* orthorhombic B₃N₂P [Imm2, no. 44]: GW (G0W0@HSE06) calculated lowest direct band-gap energy E_dir 1.950 eV
* CsRbSn2O3 [R-3m], at 1.5 GPa: GW (G0W0@HSE06) calculated lowest direct band-gap energy E_dir 2.252 eV
* BaMg2O3 [Immm], -1.5% biaxial strain in the (010) plane: rev-vdW-DF2 calculated lowest direct band-gap energy E_dir 3.500 eV
* rhombohedral ordered Mg₀.₅Zn₀.₅S [R3m, no. 160], biaxial ε∥ = -3%, (0001) plane: TASK calculated lowest direct band-gap energy E_dir 4.328 eV